Within HISS, a peroxide O-O bond arising from self-trapping of holes (net charge +2) in amorphous In-Ga-Zn-O with [In]:[Ga]:[Zn] = 1:3:6 (on atoms within a few Å of an O site at the top of the valence band, originally bonded to Ga at 1.87 Å, Zn at 1.94 Å, Zn at 1.95 Å, Zn at 2.24 Å) (remark: a learned potential made the glass; not checked against measurements, and a related check on crystals missed; one site in one model) is found to have a (2+/0) level's depth below the conduction band minimum of 2.28 eV and a (2+/0) level relative to the valence band maximum of 1.49 eV. Within PBE0-D3(BJ)//ωB97X-D3(BJ), the gas-phase dissociative ionization e⁻ + ZrH4 → ZrH3 + H⁺ + 2 e⁻ (remark: not checked against measurements) is found to have a reaction threshold energy from thermochemistry at 0 K of 16.57 eV.